Crystal & System & Theory & Remark & BE(N 1s) relative to E_vac of the surface prior to adsorption (single-line experimental calibration) [eV] & Binding energy offset of the nitrogen 1s photoemission peak from the substrate's own peak [eV] \\
\hline
bare β-Si3N4 (0001) surface & surface N atom (bonded to 2 Si, and to C of the adsorbate; 0.2 Å below the adsorbate-free surface's top heavy atom) beside reacted dicobalt hexacarbonyl tert-butylacetylene (split into C12H9Co2O6 (on N and Si) and H (on N)), surface coverage 0.67 nm⁻² & HSE06 ΔSCF on r²SCAN+rVV10 geometries & its lab check passed, but had no case like this; the surface is metastable, as it has a lower form; other products may be lower & 404.04 & 1.38 \\